Calculated properties

the gas-phase oxidative addition Rh(MeCp) + CH4 → RhH(MeCp)(CH3) was studied in transition-state theory with Eckart tunneling on r²SCAN-D4//ωB97X-D3(BJ) (remark: the same calculation in ωB97M-V missed its lab check on rates; needs a change of spin, so may be far slower; may be far slower at low pressure), where its log10(k∞/cm³ molecule⁻¹ s⁻¹) at 100 °C on the singlet surface equals -10.7, its log10(k∞/cm³ molecule⁻¹ s⁻¹) at 200 °C on the singlet surface equals -11.2, its log10(k∞/cm³ molecule⁻¹ s⁻¹) at 300 °C on the singlet surface equals -11.6 and its log10(k∞/cm³ molecule⁻¹ s⁻¹) at 400 °C on the singlet surface equals -11.8.
Within harmonic transition-state theory on r²SCAN+rVV10//rev-vdW-DF2, the reaction H2* + I* → HI* + H* on Al-terminated D023-ZrAl3(110) (remark: the same calculation in rev-vdW-DF2 missed its lab check on barriers) is found to have a log10 of the forward reaction rate per site in s⁻¹ at unit coverages and 200 °C of -6.1, a log10 of the forward reaction rate per site in s⁻¹ at unit coverages and 300 °C of -3.3, a log10 of the forward reaction rate per site in s⁻¹ at unit coverages and 400 °C of -1.3 and a 300 °C reverse rate constant per site at unit coverages, log10(k/s⁻¹) of 11.5.
Within LDA on r²SCAN+rVV10 geometries, an unsupported 8-cation-layer Hf0.5Zr0.5O2 (110) slab cleaved from the monoclinic P21/c phase (Hf and Zr in alternate planes, with 3 NH3 taken up on each face per 38 Å² cell) (remark: not checked against measurements) is found to have a surface energy (mean of both faces, relative to the crystal and free NH3 at 0 K) of 0.0 J/m², an E − E_ref (ref.: bulk monoclinic P21/c with isolated NH3 at 0 K) of 5.4 meV per cation, an energy of the parent bulk crystal relative to the bulk monoclinic (P21/c) phase of 0.3 meV per cation and a ΔE_ads per NH3 vs. the bare slab (exothermic if negative) of -1.289 eV.
Ge on Cd's site in zinc-blende CdTe in F-43m (in its lowest form at each charge) was studied in HSE06 (remark: not checked against measurements), where its relaxation volume at charge +2, Fermi level at the top of the valence band equals 5.5 Å3, its V_rel (q = +2, EF = CBM) equals 33.0 Å3, its strain derivative of the defect formation energy, dE_f/dε, for biaxial tension in the (001) plane, q = +2, EF at the VBM equals -9 meV/% and its ∂E_form/∂ε for [110] uniaxial loading with free lateral relaxation, tensile strain positive, charge +2, Fermi energy at the VBM equals -5 meV/%.
Within HSE06, a C self-interstitial complexed with vanadium substituting for Si in 4H-SiC (in its lowest form at each charge) (remark: the spin is unsure; not checked against measurements) is found to have an ε(+1/0) − E_VBM at ΔV/V = -1.5% (hydrostatic) of 1.298 eV, an ε(+1/0) − E_VBM at ΔV/V = +1.5% (hydrostatic) of 1.244 eV, a Fermi level above EV at which the stable charge state changes between +1 and 0, with +2% biaxial strain in the (001) plane of 0.766 eV, a thermodynamic transition level (+1/0) relative to the valence band maximum, uniaxial stress along [100] giving -1% strain, energetically preferred orientation of 1.178 eV and a thermodynamic transition level (+1/0) relative to the valence band maximum, uniaxial stress along [100] giving +1% strain, energetically preferred orientation of 1.094 eV.
Within PBEsol, brittle cleavage along a (100) sheet of Si solutes occupying Fe lattice sites in Fe in Im-3m, No. 229 (3.22 Si per nm² or 1 per 4 primitive cells of the plane, neutral cell, cut between atomic planes 1.39 Å apart, with Si in the crystal before cleaving) is found to have a partial charge on silicon from Bader analysis of 0.11 e, a minimum Si-Fe distance of 2.423 Å, a local magnetic moment on Si of 0.07 μ_B and an out-of-plane expansion at the sheet of -0.02 Å.
The Ti-La pair (Ti_{Zr}–La_{Zr}) in m-ZrO2 (charge 0, spin 1/2, about C1 symmetry, nucleus: La with 7 O at 2.24 to 2.50 Å, part of the defect, 4.49 Å from the atom with the most spin) was studied in r²SCAN on HSE06 geometries (remark: a lower, rearranged state exists; the isotropic part lacks core polarization), where its A_iso(¹³⁹La) equals 63.9 MHz and its lanthanum-139 axial hyperfine parameter b (with A∥ = a + 2b) equals 15.9 MHz.
Within rev-vdW-DF2, Ru(acac)2(CO)2 adsorbed on Ru(0001) precovered with 23.9 B per nm² (1.59 nm² cell, acac: acetylacetonate) (remark: the surface itself rearranges; the search may have missed a lower arrangement of the layer) is found to have a total net Bader charge summed over the adsorbate atoms of -1.53 e, a Δφ on adsorption of -0.89 eV and a highest harmonic wavenumber of the adsorbate of 3104 cm⁻¹.
Within PBEsol on rescaled r²SCAN geometries, the N interstitial (N_{i}) in NbAl3 in I4/mmm, No. 139 (under 1 bar each of NH3 and H2, if no compound forms) (remark: not checked against measurements) is found to have a common logarithm of the equilibrium N-to-host atom ratio in solid solution at 100 °C of -17.9, a common logarithm of the equilibrium N-to-host atom ratio in solid solution at 400 °C of -9.5 and a common logarithm of the equilibrium N-to-host atom ratio in solid solution at 800 °C of -5.4.
An N atom (bonded to 3 H, and to Si of the surface) of intact adsorbed NH3 on clean Si0.5Ge0.5(100)-p(2×2) with buckled dimers (coverage 0.82 per nm²) was studied in PBEsol ΔSCF on r²SCAN+rVV10 geometries (remark: one random arrangement of the alloy), where its BE(N 1s) relative to E_vac of the surface prior to adsorption (single-line experimental calibration) equals 406.52 eV.
Mg on Ga's site next to Zn on Ga's site in wurtzite GaN in P63mc (net spin 1 μB at charge -1 and 0 μB at charge -2) was studied in HISS (remark: the pair isn't bound at some charges; such barriers missed their lab check, and real ones can be far lower), where its classical e⁻ capture barrier (CCD curve crossing, q_initial = -1) equals 0.99 eV, its Marcus barrier for electron capture in charge state -1 equals 1.45 eV and its Marcus barrier for valence-band hole capture by the -2 charge state equals 0.16 eV.
Within RPBE, diffusion of the interstitial Cu along the Σ7 (321)[-111] symmetric tilt grain boundary in rock-salt TiN (remark: not checked against measurements) is found to have an activation energy for migration along [-111] of 2.21 eV.
Within LAK on r²SCAN geometries, an O atom (bonded to 2 Ga and 1 Zn; 3.51 Å from the defect) at an O vacancy (charge +2; the missing O was bonded to 1 Ga and 2 Zn; nearest metals Zn at 2.4 Å, Zn at 2.5 Å, Ga at 3.0 Å, Zn at 3.1 Å and Ga at 3.3 Å) in amorphous 1:1:2 indium-gallium-zinc oxide (remark: such values missed their lab check; a learned potential made the glass) is found to have an electric quadrupole coupling constant C_Q of the O-17 nucleus of 4.10 MHz.
Within r²SCAN+rVV10, the reaction B2H6(g) → BH3* + BH3(g) (dissociative adsorption) at two neighbouring rebonded atoms at a step's foot (bare Si and bare Si) on otherwise H-passivated Si(001)-2×1 surface with rebonded SB steps (4.73 nm² cell) is found to have a zero-point vibrational energy (ZPVE) correction to the adsorption energy of the reactant before it reacts of 0.01 eV.
a subsurface F interstitial in Ti5Si3(0001) (Si/Ti termination) (the most weakly bound atom of an adsorbed layer of 10.4 F atoms/nm² (5 per cell), with the others left on the surface, most stable site up to 2.15 Å deep) was studied in rev-vdW-DF2 (remark: this method missed its lab check on pure metals; reference state: metastable, as a structure with one of the layer's atoms under the surface lies lower), where its energy relative to the F adatom equals -1.32 eV.
In4/Rh(111) (lowest form found, unreacted with the surface) was studied in RPBE (remark: the same calculation in r2SCAN+rVV10 missed its lab check), where its energy released per atom when isolated adatoms aggregate into the cluster (positive if exothermic) equals 0.01 eV, its E_(N−1) + E1 − EN (adsorbed clusters and isolated adatom) equals 0.04 eV, its average binding energy per atom of the supported cluster, free-atom reference (positive = bound) equals 2.89 eV and its energy cost of dividing into two surface-bound clusters with 2 and 2 atoms equals 0.04 eV.
Within HSE06, the Al interstitial (Al_{i}) in α-MoO3 (remark: a lower state may be missing; this method missed its lab check on levels) is found to have a ZPL for capture of a valence-band hole (initial charge state +2) of 2.20 eV, a Franck-Condon shift dFC for capture of a hole by a center of charge +2 of 0.67 eV, a mean energy of the phonons coupled to hole capture by a centre of charge +2 of 88 meV, a lower-bound estimate of the Huang–Rhys parameter S for hole trapping in charge state +2 of 7.7, a classical NMP hole-capture barrier (initial charge state +2) of 0.86 eV and an Eem (radiative h⁺ capture, initial charge +2) of 1.52 eV.
Within binary-encounter-Bethe (BEB) theory on G0W0 levels//ωB97X-D3(BJ), gaseous Au(N2) (name: (dinitrogen)gold) (remark: not checked against measurements) is found to have an electron-impact TICS at 70 eV of 9.98 Å², an electron-impact TICS at 100 eV of 9.87 Å², an electron-impact TICS at 200 eV of 8.15 Å², an electron-impact TICS at 500 eV of 4.98 Å² and an electron-impact TICS at 1000 eV of 3.07 Å².
the Mo(110)/w-Al0.67Sc0.33N(0001)/Mo(110) capacitor in short circuit (8 cation planes thick, ordered alloy with zigzag chains of the rarer cation, bcc Mo strained to fit the film, abrupt single-domain model, with W in place of the metal of the electrode's first plane at its top interface) was studied in PBEsol on r²SCAN+rVV10 geometries (remark: not checked against measurements), where its difference in electron barrier height averaged over both contacts (upward minus downward polarisation) equals 0.06 eV and its Eup − E_down per unit area equals -0.22 J/m².
A C atom (in CH3In; bonded to 3 H and In) of reacted InMe3 (split into CH3In (on Pd) and 2 × CH3 (on Pd)) on clean Pd(111) surface (coverage 0.95 per nm²) was studied in PBEsol ΔSCF on r²SCAN+rVV10 geometries (remark: not checked against measurements; other products may be lower; a charge-transfer final state, so the main line may lie higher), where its C 1s CLS (ref.: C bonded to 3 H and In in InMe3 gas, WF of adsorbate-free surface added) equals -0.44 eV.
CH3CHCH2N(CH3)CH3 adsorbed on Al/Cu-terminated θ-CuAl2(101) was studied in rev-vdW-DF2 (remark: this method missed its lab check), where its energy of formation from CH4(g), NH3(g) and H2(g) equals 3.35 eV.
Ca on Ga's site with added H near the interface of Al2O3 on GaN(0001) (3.3 Å into the GaN from interface 1, the Ga face, (0001), of GaN against Al2O3) was studied in r2SCAN (remark: one site in one model; one charge is only metastable; involves a charge at which the stack's own anions bond to each other; its depth differs with its charge; the same calculation in HSE06 missed its lab check), where its thermodynamic charge-state transition energy (+2/0) from the valence band top of GaN equals -0.29 eV.
An In atom (bonded to 6 O; 3.83 Å from the defect) at interstitial H (charge -1; as H on metal; nearest metals Zn at 1.7 Å, In at 1.9 Å, Zn at 2.2 Å, Zn at 3.3 Å and In at 3.5 Å) in amorphous 5:1:6 indium-gallium-zinc oxide was studied in r2SCAN (remark: not checked against measurements; a learned potential made the glass; usually not the lowest form at this charge; without the cell's charged background, about 0.2 eV higher per unit of positive charge; with the core hole its sign may differ), where its initial-state contribution to the In 1s binding energy shift from the average over In atoms in the defect-free film equals -0.08 eV and its initial-state In 1s core-level binding energy shift relative to the same atom in the defect-free structure equals -0.10 eV.
The Co-N pair (Co on Al's site and interstitial N) in Al in Fm-3m (108-site supercell, 1.96 Å apart, sharing no host neighbours, N beside 3 Al) was studied in r2SCAN, where its local magnetic moment on Co equals 0.06 μ_B and its local magnetic moment on N equals 0.00 μ_B.
Within HSE06 on r²SCAN geometries, an O atom (bonded to 1 Ga and 2 Zn at 1.80 to 1.94 Å) in amorphous In-Ga-Zn oxide (In:Ga:Zn = 1:3:6) (defect-free, quenched sample 7) (remark: such values missed their lab check; a learned potential made the glass) is found to have an electric quadrupole coupling constant C_Q of the O-17 nucleus of 5.24 MHz.
Within ωB97M-V/SMD//B3LYP-D4 with no outer waters, the aqueous conversion of [Y(C4H3O6)(H2O)6] (capped square antiprismatic, singlet, ligand bound by 1 alcohol O and 2 carboxyl O, protonated at alcohol O) to [Y(C4H3O6)(H2O)5] (dodecahedral, singlet, ligand bound by 1 alcohol O and 2 carboxyl O, protonated at alcohol O) (balanced by liquid water; ligand, in any protonation state: L-tartrate) (remark: not checked against measurements) is found to have a ΔG⦵ at 25 °C of -8.3 kJ mol⁻¹.
The Y-Ti pair (Y_{Hf}–Ti_{Hf}) in monoclinic HfO2 (charge 0, spin 1/2, about C1 symmetry, nucleus: O with 3 Hf at 2.05 to 2.13 Å, 2.72 Å from the atom with the most spin) was studied in HSE06 (remark: a lower, rearranged state exists), where its smallest-magnitude principal value of the ¹⁷O hyperfine tensor equals 0.05 MHz, its intermediate-magnitude principal value of the ¹⁷O hyperfine tensor equals 0.21 MHz, its ¹⁷O HFC principal value Aii (greatest in magnitude) equals -13.6 MHz and its core spin-polarisation contribution to A_iso(¹⁷O) equals 3.62 MHz.
An In atom (bonded to 5 O; 2.73 Å from the defect) at an O vacancy holding one H (charge +1; as H on metal; the missing O was bonded to 3 In and 1 Zn; nearest metals In at 2.1 Å, Zn at 2.4 Å, In at 2.6 Å, In at 2.7 Å and In at 3.0 Å) in amorphous oxide of In and Zn in the atomic ratio 2:1 was studied in LAK on r²SCAN geometries (remark: such values missed their lab check, which had only other elements; a learned potential made the glass; includes a lasting rearrangement of the glass), where its ¹¹⁵In quadrupolar coupling constant C_Q equals -352 MHz.
Within HSE06-D3(BJ) on r²SCAN+rVV10 geometries, monolayer HfSe2 on a polar monolayer of CuBiP2Se6 (√3×√3 on 1×1 cells, rotated by 30°, the polar layer strained to fit, the polar layer's dipole towards HfSe2, which lies on its side with the Cu) (remark: not checked against measurements) is found to have a vacuum-to-vacuum electrostatic potential step (top minus bottom) of 0.237 V.
Within r²SCAN-D4/SMD//B3LYP-D4, the hydrolytic cleavage of Si(OSiH3)2(OH)-CH3 (model cluster for low-k SiOCH) at its Si–C bond with the aid of NH3 in aqueous medium (3 further explicit waters, etchant at 1 mol/L, associative path) (remark: this method missed its lab check) is found to have a complexation free energy at 25 °C (reactant complex minus separated reactants) of 9.9 kJ mol⁻¹, a Gibbs free energy difference ΔG at 25 °C of transition state 1 (Si-O formation accompanied by H transfer) with respect to the sum of the isolated reactants of 59.5 kJ mol⁻¹, a G(adduct intermediate) − G(separated reactants) at 25 °C of 54.0 kJ mol⁻¹, a ΔG‡(TS2) with respect to the separated reactants for Si–C scission with H transfer at 25 °C of 149.8 kJ mol⁻¹ and a Gibbs free energy of the product complex relative to the separated reactants at 25 °C of -86.3 kJ mol⁻¹.
an intermediate of the gas-phase reaction CoCp(CO)2 + SiF(OSiH3)3 → CoF(CO)2 + Si(OSiH3)3(cyclo[CHCHCHCHCH]) (singlet, with both the old and the new bonds; second reactant: a molecular model of a fluoride; surface modeled: silica) was studied in PW6B95-D3(BJ)//ωB97X-D3(BJ) (remark: not checked against measurements), where its enthalpy minus the summed enthalpies of the isolated reactants, all at 298 K equals 197.9 kJ mol⁻¹.
Within r2SCAN, a Zn atom (neighbours O at 1.92, 1.94 and 1.97 Å; nearest metal Zn at 2.75 Å; 1.89 Å from the defect) at an O vacancy with one H 2.7 Å away (charge 0; as H on metal; the missing O was bonded to 1 In and 3 Zn; the metals nearest to the vacant site are Zn at 1.8 Å, Zn at 1.9 Å, Zn at 1.9 Å, In at 2.6 Å and In at 2.9 Å) in amorphous oxide of In and Zn in the atomic ratio 1:2 (remark: a learned potential made the glass; it may ionize in a larger cell; this form is never the stable one in HSE06) is found to have a local s spin magnetization inside the PAW sphere of 0.026 electrons, a p-orbital spin population in the atom's PAW sphere of 0.040 electrons and a d-projected spin population within the atomic PAW sphere of 0.015 electrons.